Simulation summary

Formula  Method  Result
Co2B(101) [I4/mcm] on top of Au(110) [Fm-3m], coincidence cell 3  r2SCAN+rVV10  separation work 2.85 J/m²; smallest cross-interface atomic separation 2.21 Å; work function difference (Co2B minus Au) -0.500 eV
bilayer TlSiTe3  r2SCAN+rVV10  interlayer normal stiffness 46.4 GPa/nm; ks 13.4 GPa/nm; vdW gap between facing atomic planes 3.12 Å
LuSi/SiGe(110) Schottky contact  DFT-r2SCAN  interfacial energy γ 0.882 J/m²
CaO(100) [Fm-3m]/SiC2N4(100) [Pn-3m] interface  r2SCAN+rVV10 with HSE06 band edges  Ev(CaO) - Ev(SiC2N4) -0.413 eV; Ec(CaO) - Ec(SiC2N4) -0.664 eV